Simulation summary

crystal; case; method; remark; E_seg, 9th → 2nd layer (negative if favorable) [eV]; E_seg, 9th → 3rd layer, between dimer rows (negative if favorable) [eV]; segregation energy from the ninth to the third atomic layer (under a dimer row), negative if favourable [eV]; segregation energy from layer 9 to layer 4 (between dimer rows), negative if favorable [eV]; energy change on moving the atom from the ninth to the fourth layer, beneath a dimer row [eV]; segregation energy from layer 9 to layer 6, negative if favorable [eV]
clean Si(001)-2×1, with its top layer of P; neutral Ge atom on Si's site, 2.36 nm² cell; r2SCAN+rVV10; this method missed its lab check; 0.03; -0.07; 0.07; -0.06; 0.05; 0.00